Calculated properties

[GGA-PBEsol] chalcopyrite MgSiAs2 [I-42d]: cell volume per atom = 23.3 Å³ per atom
[r²SCAN] GaAlNAs [P3m1], (11-20) surface, 3.6 Å film: IP = 5.74 eV
[GGA-PBE] ringwoodite (magnesium orthosilicate), V_Mg[0], 28-site supercell: net spin magnetic moment per cell = 2 Bohr magnetons, maximum atom-resolved spin moment = 0.239 Bohr magnetons
[GGA-PBE] Na2TaAsO6 [#148]: E_f = -1.98 eV per atom
[GGA-PBEsol] Sr4Li4Al3Sn [#156]: cell volume per atom = 27.6 Å³ per atom
[r²SCAN] Zn2CdHg3Te6 [#8], (010) face, 6.7 Å thick film: theoretical band gap = 1.91 eV
[r²SCAN] Zr2Ti2CN3 [#160]: unit-cell edge length a = 3.152 Å, cell length c = 30.77 Å
[SevenNet-0 (machine-learned potential)] ScInAlN3 [P3m1], S substituting for N (next to 3 Al and 3 Sc), 1 in 12: substitution energy = 0.92 eV
[GGA-PBE] InGa3O6 [Cm], neutral O vacancy (site 4 of 6), 30-atom cell: mean outward displacement of first-shell atoms from the defect site = 0.060 Å, maximum host-atom displacement = 0.248 Å
[PBE+D3] 2H-SiC [P63mc], (10-10) surface, 5.3 Å film, hydrogen-capped (remark: doubtful: it includes the strain energy of another functional's geometry): surface energy γ relative to the bulk crystal and gas-phase H2 = 0.058 J/m2
[rev-vdW-DF2] Pb2Sn2Se5S, sheet: mean nearest-neighbor separation = 2.751 Å, thickness between the outermost atoms = 7.349 Å, unit-cell edge length a = 3.968 Å, cell parameter along the b axis = 6.869 Å, average distance from Se to its 3 nearest neighbors = 2.789 Å, average distance from S to its 3 nearest neighbors = 2.689 Å
[GGA-PBE] GaAl5N6 [#157], (10-10) face, 14.1 Å thick film: conduction band minimum below the vacuum level = 2.96 eV
[DFT-LDA] indium phosphide [#129], sheet, 1 layer thick (remark: doubtful: it includes the strain energy of another functional's geometry): energy of cleavage = 0.68 J/m2
[GGA-PBE] Sr2CrVO6 [#225], B_i[0], 40-site supercell: maximum host-atom displacement = 0.746 Å
[r2SCAN+D3(BJ)] magnesium chloride [#51], sheet, 1 layer thick: directionally averaged hole effective mass (harmonic mean) = 1.049 m0
[r2SCAN+D3(BJ)] YIn2GaN4 [Cm]: E_f = -0.60 eV per atom
[SevenNet-0 (machine-learned potential)] ZrGeTe [#129], (100) face, 11.6 Å thick film: E_surf = 1.02 J/m2
[B3LYP] Ca2Ti2MnO8 [#12], (110) face, 15.6 Å thick film: IP = 7.08 eV
[PW91] zirconia [#29], (100) face, 7.9 Å thick film (remark: doubtful: it includes the strain energy of another functional's geometry): E_surf = 1.10 J/m2; vs measured: ZrO2 (monoclinic, P21/c): mean surface energy = 3.4 J/m² (surface enthalpy, anhydrous surface, averaged over facets, calorimetry on nanoparticles)
[GGA-PBEsol] MoP [P63/mmc] (remark: doubtful: it includes the strain energy of another functional's geometry): E_f = -0.70 eV per atom
[r2SCAN+D3(BJ)] α-AuSe [C2/m], Br substituting for Se (site 1 of 2), 1 in 12: unit-cell edge length a = 12.45 Å, cell parameter along the b axis = 3.718 Å, cell length c = 8.434 Å, average distance from the dopant site to its 3 nearest neighbors = 2.593 Å, relative variation of the volume per atom = 1.417 %
[GGA-PBE] NaMo3Se3 [P63/m], Ca substituting for Na, 1 in 4 (remark: doubtful: it includes the strain energy of another functional's geometry): substitution energy = -0.53 eV
[GGA-PBEsol] L12 Ni3Mn, (111) face, 6.1 Å thick film: work function = 4.96 eV
[optB88-vdW] wurtzite cadmium sulfide [#186], V_Cd[0], S-rich limit, 36-atom supercell (remark: doubtful: it includes the strain energy of another functional's geometry): formation energy E_f = 2.10 eV
[GGA-PBEsol] ordered TiSe0.5S0.5 [#187]: E_f = -1.40 eV per atom
[GGA-PBE] ordered Mg0.6Zn0.4O [#71]: unit-cell edge length a = 3.036 Å, cell parameter along the b axis = 4.281 Å, cell length c = 15.14 Å
[HSE06@PBE] tetragonal hafnium oxide, (100) face, 8.9 Å thick film: theoretical min. direct gap = 4.978 eV; vs measured: bulk HfO2 (phase not stated): smallest direct gap = 5.9 eV
[DFT-LDA] ferrous metasilicate [#15], (001) face, 7.5 Å thick film: net magnetization = 0.80 μ_B/atom
[DFT-LDA] magnesium germanium nitride [#156], Al_Ge, sublattice concentration 1/9 (remark: doubtful: it includes the strain energy of another functional's geometry): substitution energy = -1.58 eV
[GGA-PBE] Mg2TiSiO6 [#8], V_Mg[0] (6-fold site), 30-site supercell (remark: doubtful: the moment doesn't fit the electron count, so bands are partly filled on this k-mesh): net spin magnetic moment per cell = 1.408 Bohr magnetons, maximum atom-resolved spin moment = 0.448 Bohr magnetons
[GGA-PBEsol] InGaNAs [#156], (11-20) face, 7.5 Å thick film: conduction band minimum below the vacuum level = 4.53 eV
[GGA-PBEsol] Ti2NbN3 [#139], (110) face, 8.6 Å thick film: theoretical band gap = 0.00 eV